{"formula": "an As vacancy near the interface of Al2O3 on In-terminated InAs(001)", "case": "2.0 Å into the InAs from interface 1, the upper cation-terminated (001) face of InAs against Al2O3, at a site bonded to 4 In", "xc": "hybrid DFT (HSE06)", "remark": "one site in one model; the defect moves or rebonds away from this site; this method missed its lab check", "A_iso(115In) of the atom with the highest spin population, q = +2 [MHz]": 847.1}
{"formula": "In replacing As near the interface of HfO2 on In-terminated InAs(001)", "case": "at 8.2 Å into InAs off interface 1, the cation-terminated InAs (001) upper face bordering HfO2, with bonds to 4 In", "xc": "hybrid DFT (HSE06)", "remark": "one site in one model; this method missed its lab check", "A_iso(115In) of the atom with the highest spin population, q = +1 [MHz]": -201.5}